Crystal & Symmetry & Theory & Remark & Bulk modulus B_0 [GPa] \\
\hline
La2MnCoSi6 & Amm2 & MACE-MPA-0 (machine-learned potential) & - & 112 \\
TiGa2Al & I-4m2 & DFT (PBEsol) & - & 114 \\
Ag4Al & Immm & SevenNet-l3i5 (machine-learned potential) & - & 92 \\
LaSc3 & P-6m2 & SevenNet-l3i5 (machine-learned potential) & - & 39 \\
SrScZn4 & Pmmm & PET-OMat-S (machine-learned potential) & - & 48 \\
ordered Rb0.5K0.5MgSb & P4mm & DFT (PBEsol) & - & 24 \\
VFeO3 & R3c & DFT (PBEsol) & doubtful & 220 \\
Al5Ga & Cmmm & DFT (PBEsol) & - & 76 \\